Calculated properties

| crystal | space group | system | theory | density of states within about 0.2 eV of the Fermi level [states/eV per atom] |
|---|---|---|---|---|
| HfAuAg | - | (110) slab, with a thickness of about 8 Å | HSE06 hybrid DFT | 0.405 |
| Ca4S3(10-11) surface | R-3m, No. 166 | 3.4 Å thick layer | DFT (PBEsol) | 0.511 |